Computed values

compound	space group	case	method	remark	result
trigonal Nb<sub>2</sub>N (diniobium nitride)	P-31m	Li<sub>i</sub>	PBEsol on r2SCAN geometries	not checked against measurements	solution energy of Li relative to bulk Li 3.65 eV
an extra Ge atom in amorphous Si4O5N2	-	charge +1, Fermi level at mid-gap, mean over cells' lowest sites	r²SCAN	not checked against measurements; a learned potential made the glass; charge or spin leaves the guest in some cells	solution energy relative to bulk Ge 1.99 eV; dissolution energy with respect to a free Ge atom -1.88 eV
hexagonal AlCTi<sub>2</sub>	P6<sub>3</sub>/mmc	Mg<sub>Ti</sub>	r²SCAN	not checked against measurements	defect formation energy of dissolved Mg, chemical potentials fixed by bulk Mg and bulk Ti 2.51 eV
interstitial Ti in amorphous LaAlO<sub>3</sub>	-	net charge +4, Fermi energy at midgap, cell average over ground-state sites	HSE06 on r2SCAN geometries	not checked against measurements; a learned potential made the glass	dissolution energy with respect to a free Ti atom -8.29 eV
tetragonal N<sub>5</sub>Ta<sub>4</sub>	I4/m	Sn<sub>N</sub>, lowest-energy inequivalent site	RPBE on r2SCAN geometries	not checked against measurements	Sn impurity formation energy, referenced to bulk Sn and N<sub>2</sub> 6.57 eV
tetragonal WSi<sub>2</sub> (tungsten disilicide)	I4/mmm	Sb<sub>Si</sub>	PBEsol on r2SCAN geometries	not checked against measurements; may not be converged with the cell's size	defect formation energy of dissolved Sb, chemical potentials fixed by bulk Sb and bulk Si 2.67 eV
TiSi2	Cmcm	interstitial Cl, most stable site, Cl next to 4 Si and 3 Ti, host Si displaced off the lattice sites, Cl taken from Cl2 gas	RPBE on rescaled r2SCAN geometries	not checked against measurements	solution energy E<sub>sol</sub> excluding zero-point energy 5.93 eV; solution energy E<sub>sol</sub> with r²SCAN ZPE 5.98 eV
TiSi	Pnma	Mn on Si's site	PBEsol on r2SCAN geometries	not checked against measurements	defect formation energy of dissolved Mn, chemical potentials fixed by bulk Mn and bulk Si 2.12 eV